formula	symmetry	theory	formation energy from the elements [eV/atom]
Bi2SbAsO8	P2_1, monoclinic	r2SCAN+rVV10	-1.5